DFT results

In5GaAs3PSb2 (space group P1), +2.4% biaxial strain in the (010) plane, other dimensions held by PBEsol → energy relative to the unstrained cell 11.43 meV/atom, mean in-plane stress, positive in tension 2.531 GPa